At the GGA-PBEsol level, ordered HgS$_{0.75}$Te$_{0.25}$ in Cm, No. 8 shows a volume of 28 Å3/atom.
At the revPBE level, Ir2 Nb1 O8 Ru1 in Cmm2, No. 35 shows a magnetic moment of 0.0 μB/atom.
At the revTPSS level, Ta3Hf2C5 in C2/m shows a density of electronic states g(E) within roughly 0.2 eV on either side of the Fermi level of 0.261 states/eV per atom.
According to MACE-MPA-0 (machine-learned potential), ordered NiS$_{0.5}$Se$_{0.5}$ in P$\bar{6}$m2, No. 187 has a wavenumber of the lowest-lying optical phonon at the Brillouin zone centre (negative if imaginary) of 69.33 1/cm.
According to PET-OMAD-S (machine-learned potential), Cd5 Hg1 S5 Se1 in P3m1, No. 156 has a wavenumber of the lowest-lying optical phonon at the Brillouin zone centre (negative if imaginary) of 19.94 1/cm.
According to WC, Nb1 Se4 Tl3 in I$\bar{4}$3m, No. 217 (fixed Tl$_3$VSe$_4$ cell) has an electron effective mass of 1.42 m₀.
At the r²SCAN level, ordered Sn$_{0.75}$Si$_{0.25}$O$_2$ in C2/m, No. 12 ((001) in-plane biaxial strain of -1%) shows a volume of 11 Å3/atom.
According to GGA-PBEsol, As1 In4 P1 Sb2 in R3m, No. 160 ((0001) in-plane biaxial strain of -1%) (remark: doubtful) has a density of electronic states g(E) within roughly 0.2 eV on either side of the Fermi level of 0.044 states/eV per atom.
At the r²SCAN level, As1 In1 N1 Sb1 in P3m1, No. 156 (fixed InGaNAs cell) (remark: doubtful) shows an average Fermi velocity of 4.848 10⁵ m/s.
At the r²SCAN level, Al1 N4 Sc2 Y1 in Cm, No. 8 ((100) in-plane biaxial strain of -1.5%) shows a unit-cell parameter a of 10.58 angstrom, a b-axis length of 3.116 angstrom, a c-axis length of 5.566 angstrom, a mass density of 4.790 g cm⁻³, a mean nearest-neighbour distance of 2.136 angstrom and a min. Al–1NN distance of 2.038 angstrom.
At the GGA-PBEsol level, Co1 Ni3 Pt4 in P4mm, No. 99 shows a volume of 13 Å3/atom.
At the GGA-PBEsol level, Cl3 P1 Sn1 Zn2 in P4/mmm, No. 123 shows a density of electronic states g(E) within roughly 0.2 eV on either side of the Fermi level of 0.168 states/eV per atom.